Computed values

cubic Fe4 Ga4 Y3 (001) surface (I4̄3m), d_slab = 7.3 Å
functional: GGA-PBEsol
magnetic moment: 0.43 μB/atom

LaPdMnGe2 (I-4m2), (100) surface, 4.2 Å film
functional: HISS
magnetic moment: 0.84 μB/atom

hexagonal Cd1 Eu1 Pb1 (112̄0) surface (P6₃mc), d_slab = 5.0 Å
functional: GGA-PBEsol
magnetic moment: 2.34 μB/atom

cubic Al1 Au1 Cu1 Mn1 (F4̄3m)
functional: GGA-PBEsol
magnetic moment: 0.91 μB/atom

orthorhombic Ag6 Mn1 Pt2 (Immm)
functional: GGA-PBEsol
magnetic moment: 0.50 μB/atom

tetragonal C1 Cr1 Ge1 Mn2 (I4/mcm)
functional: GGA-PBEsol
remark: doubtful
magnetic moment: 0.34 μB/atom

Fe7Ir (I4/mmm), (100) surface, 10.1 Å film
functional: BEEF-vdW
magnetic moment: 2.45 μB/atom

hexagonal Ba1 Fe2 H6 (101̄1) surface (P6/mmm), d_slab = 12.3 Å
functional: GAM
magnetic moment: 0.60 μB/atom

Fe6Ga2Al (C2/m)
functional: r2SCAN+rVV10
magnetic moment: 1.69 μB/atom

tetragonal Co2 Eu1 P2 (I4/mmm)
functional: r²SCAN
remark: doubtful: it relaxed to a cell whose proportions differ from the given one's by over 8%
magnetic moment: 1.64 μB/atom

L12 FePd₃ (Pm3̄m)
functional: AM05
magnetic moment: 1.05 μB/atom
experiment: saturation moment per atom 1.09 μB (Cu3Au type, 0 K, ordered state)

tetragonal Mn1 Pt7 Si2 (I4/mmm)
functional: GGA-PBEsol
remark: not the ground state
magnetic moment: 0.42 μB/atom

Ir2 Ta1, (010) film, around 12 angstroms thick, outermost iridium swapped out for cobalt
functional: r²SCAN
magnetic moment: 0.19 μB/atom

tetragonal Al1 Co4 Ga3 (110) surface (P4/mmm), d_slab = 4.0 Å
functional: PBEsol+SOC
magnetic moment: 0.33 μB/atom

rhombohedral Co3 Fe3 Ni1 (112̄0) surface (R3m), d_slab = 3.7 Å
functional: r²SCAN
magnetic moment: 2.22 μB/atom

tetragonal Mn1 O4 Ti1 (100) surface (I4̄m2), d_slab = 3.7 Å
functional: vdW-DF-C09
magnetic moment: 0.50 μB/atom